Calculations on triclinic ordered Cs0.5K1.5Se2.5S0.5 (P1, no. 1) with PBEsol yield an energy of mixing from CsK3Se6 and CsK3S6 in the Cm structure of 0.029 meV/atom.